Crystal; Case; Functional; Remark; Core-level C 1s binding-energy shift (relative to C bonded to 3 H and Si in gaseous SiMe3(NEt2)) [eV]
α-cristobalite SiO₂(101) surface with 4.9 single silanol groups per nm²; "C atom (in a molecule with no bond to the surface; bonded to 3 H and Si; one of 3 alike) of intact adsorbed SiMe3(NEt2), coverage 0.61 per nm²"; HSE06 ΔSCF on r2SCAN+rVV10 geometries; not checked against measurements; -0.08